DFT results

When the etch step (*O)2SiF2 + FNO(g) → (*O)SiF3 + *ONO (FNO breaking the Si-O back bond) on amorphous SiO2 with 4.1 F per nm² (at the Si that starts bonded to F at 1.56, F at 1.58, O at 1.60 and O at 1.61 Å, whose 1.61 Å bond breaks, 1.45 nm² cell) is calculated with r²SCAN+rVV10 (remark: one edge is a state of the slab's back; one patch of a glass that a learned potential made; one site of one small amorphous model; the surface is metastable, as it has a lower form), the calculated E_gap (thin slab, incl. surface states, before reaction) is 6.49 eV and the calculated band gap of the thin slab with adsorbed products, including surface states is 3.39 eV. When the etch step (*Si)GeHF2 + HCl(g) → *SiH + GeHClF2(g) (HCl breaking the last Ge-Si back bond) on Si(111) with a single hydrogen atom chemisorbed on each first-layer silicon atom (simulation cell of 1.15 nm²) is calculated with HSE06-D3(BJ)//r²SCAN+rVV10 (remark: its k-points omit Γ, so the gap may be too wide), the calculated E_gap (thin slab, incl. surface states, before reaction) is 1.85 eV, the highest occupied level of the slab relative to the vacuum level before reaction is -5.75 eV, the pre-reaction lowest unoccupied energy level of the slab with respect to vacuum is -3.90 eV, the calculated thin-slab band gap including surface states at the transition state is 1.85 eV, the calculated thin-slab band gap including surface states after the reaction step and removal of any gaseous product is 1.85 eV and the highest occupied orbital energy ε_HOMO of the slab relative to E_vac (post-step, any volatile product removed) is -5.27 eV. We ran HSE06-D3(BJ)//r²SCAN+rVV10 on the etch step (*N)3Si(NH2) + HF(g) → (*N)2SiF(NH2) + *NH (HF breaking the Si-N back bond) on a-Si3N4 with 4.3 NH2/nm² and 4.3 NH/nm² (Si site, reactant r(Si-N) = 1.73, 1.73, 1.79, 1.79 Å, rupture of the 1.79 Å bond, A_cell = 1.16 nm²) (remark: its edge-sharing tetrahedra may be unusually reactive; one patch of a glass that a learned potential made; one site of one small amorphous model; the surface is metastable, as it has a lower form) and found that its calculated band gap of the thin slab with adsorbed products, including surface states is 4.30 eV.